Computed values

Crystal  System  Method  Remark  Share of the conduction band edge on C [%]  Spin splitting of the conduction band edge (minority minus majority) [eV]
AlAs (F-43m) with C on 1.56% of the Al sites (3.4×10²⁰ cm⁻³)  periodic array of neutral dopants, at the undoped r2SCAN lattice, no spin-orbit coupling  r²SCAN  not checked against measurements  2.9  0.013